First-principles data

formula, space group, system, functional, remark, result
monoclinic V₉Ir (110) surface, C2/m, 7.9-Å-thick slab, r²SCAN, -, work function φ 4.2 eV
triclinic Pd₈Si₂P, P-1, "neutral C interstitial (Cᵢ), 33 atoms/cell", r²SCAN, -, D(E) averaged from about 0.4 eV below to about 0.4 eV above E_F 0.299 states/eV per atom
HfGeO4, C2/c, "Ag substituting for Hf, 1 in 4", mBEEF, doubtful: it includes the strain energy of another functional's geometry, substitutional energy 14.0 eV
Co₂Pt, -, "thin film exposing the (001) face, around 11 angstroms thick, outermost cobalt swapped out for nickel", HSE06, -, work function φ 4.6 eV